{"formula": "bare silicon (001) surface with a 2×1 reconstruction", "case": "band of the Si-H stretch of SiH bonded to two Cl and Ge (one mode per cell) at the reacting site after the step SiH2Cl2(g) → SiHCl2* + H* (at neighbouring atoms of two dimers in one row (bare Ge and bare Ge)), 2.4 nm² cell", "xc": "PBEsol", "remark": "the product may have lower forms", "harmonic wavenumber [cm-1]": 2156}